Formula; Case; Functional; Remark; Y 3d5/2 core-level shift with respect to the substrate line [eV]
fluorinated bixbyite Y2O3(111) at a bridging F coverage of 3.1 nm⁻²; "surface Y atom (bonded to 3 O and 3 F; 1.3 Å below the surface's top heavy atom)"; PBEsol ΔSCF on r2SCAN+rVV10 geometries; "its lab check passed, but had no case like this; less sure for a transition metal in a compound"; 1.03